{"compound": "InGa3Se4", "space_group": "P3m1", "system": "+1% biaxial strain in the (0001) plane", "method": "PBE+D3(BJ)", "CBM effective mass [m_0]": 0.08}
{"compound": "AgHgAsS3", "space_group": "Cc", "system": "+1% biaxial strain in the (001) plane", "method": "PBE+D3(BJ)", "CBM effective mass [m_0]": 0.50}
{"compound": "orthorhombic Y3TaO7", "space_group": "C2221", "system": "(001) biaxial strain, ε = -1.5%", "method": "DFT-PBEsol", "remark": "doubtful", "CBM effective mass [m_0]": 1.10}
{"compound": "tetragonal Sr2HfSnO6", "space_group": "I4/m", "method": "DFT-r2SCAN", "CBM effective mass [m_0]": 0.39}
{"compound": "monoclinic ordered Sn0.4Si0.6O2", "space_group": "C2", "system": "with the lattice vectors of Ge2Si3O10", "method": "DFT-PBE", "CBM effective mass [m_0]": 0.88}
{"compound": "tetragonal PbSrHf2O6", "space_group": "P4/mmm", "method": "DFT-PBEsol", "remark": "doubtful", "CBM effective mass [m_0]": 0.46}
{"compound": "2H-CuGaO2", "space_group": "P63/mmc", "system": "-1.5% biaxial strain in the (0001) plane", "method": "DFT-PBE", "CBM effective mass [m_0]": 0.44}
{"compound": "HfZr3O8", "space_group": "Pm", "system": "+2.4% biaxial strain in the (001) plane", "method": "DFT-PBEsol", "remark": "doubtful", "CBM effective mass [m_0]": 2.24}
{"compound": "GeSi9", "space_group": "I-4m2", "method": "optB88-vdW", "CBM effective mass [m_0]": 0.27}
{"compound": "ScGaO3", "space_group": "P63/mmc", "system": "+1% biaxial strain in the (0001) plane", "method": "DFT-PBEsol", "CBM effective mass [m_0]": 0.37}
{"compound": "Sn2PNCl2", "system": "two-dimensional crystal", "method": "r²SCAN+SOC", "CBM effective mass [m_0]": 0.19}
{"compound": "Cd3Sc2SiO8", "space_group": "Cm", "system": "on the lattice of Cd3Ga2SiO8", "method": "DFT-r2SCAN", "CBM effective mass [m_0]": 0.40}
{"compound": "monoclinic ordered In0.5Ga0.5AlSe3", "space_group": "Cm", "system": "biaxially strained by +2.4% in the (001) plane, cell otherwise fixed", "method": "DFT-r2SCAN", "CBM effective mass [m_0]": 0.26}
{"compound": "ZrTi3O8", "space_group": "Cmmm", "system": "+1.5% shear strain between [100] and [010]", "method": "GFN1-xTB (tight binding)", "remark": "doubtful", "CBM effective mass [m_0]": 1.59}
{"compound": "hexagonal Zr3Si3N8", "space_group": "P-6", "method": "optB88-vdW", "CBM effective mass [m_0]": 0.47}
{"compound": "trigonal ordered Mg0.375Cd0.25Zn0.375O", "space_group": "P3m1", "system": "-1.5% uniaxial deformation along [1-100]", "method": "PBE+D3", "CBM effective mass [m_0]": 0.19}
{"compound": "monoclinic SrSeS", "space_group": "Cc", "method": "DFT-r2SCAN", "remark": "doubtful", "CBM effective mass [m_0]": 0.28}
{"compound": "orthorhombic Pb3TiZr2O9", "space_group": "Cmmm", "method": "r²SCAN+rVV10", "remark": "doubtful", "CBM effective mass [m_0]": 0.72}
{"compound": "orthorhombic ordered W0.75Mo0.25S2", "space_group": "Imm2", "system": "(010) biaxial strain, ε = -1%", "method": "DFT-r2SCAN", "remark": "doubtful", "CBM effective mass [m_0]": 0.51}
{"compound": "orthorhombic LaHfNO2", "space_group": "Pmma", "method": "DFT-PBEsol", "CBM effective mass [m_0]": 0.54}
{"compound": "tetragonal ordered Cs0.5Rb0.5GeCl3", "space_group": "P4/mmm", "method": "DFT-PBE", "CBM effective mass [m_0]": 0.14}
{"compound": "lonsdaleite (C)", "space_group": "P63/mmc", "system": "+2% biaxial strain in the (0001) plane, other dimensions held", "method": "DFT-PBE", "CBM effective mass [m_0]": 0.39, "observed": "unstrained C (diamond, Fd-3m): electron mass = 0.386 m_e (single crystal, conductivity, time-resolved cyclotron resonance)"}
{"compound": "orthorhombic ordered Sn0.5Si0.5O2", "space_group": "Cmmm", "method": "PW91", "CBM effective mass [m_0]": 0.26}
{"compound": "tetragonal germanium(IV) sulfide", "space_group": "I-42d", "method": "DFT (LDA)", "CBM effective mass [m_0]": 0.65}